DFT (r2SCAN) predicts that a F interstitial in CuAl (C2/m) (with one Cu atom displaced from its lattice site, β = 125°) has a Δr(F, nearest ideal Cu site) of 1.57 Å.